A surface Pt atom (bonded to 9 Pt, and to C and Mo of the adsorbate; 0.1 Å above the adsorbate-free surface's top heavy atom; one of 2 alike) beside reacted Mo(CO)6 (split into C5MoO5 (on Pt) and CO (on Pt)) on Pt(111) (clean surface) (surface coverage 0.94 nm⁻²) was studied in RPBE ΔSCF on r2SCAN+rVV10 geometries (remark: its lab check passed, but had no case like this; other products may be lower), where its Pt 4f7/2 binding energy (referenced to the Fermi level, calibrated to one measured line) equals 71.32 eV and its ΔE<sub>B</sub>(Pt 4f7/2) relative to the substrate line equals 0.26 eV.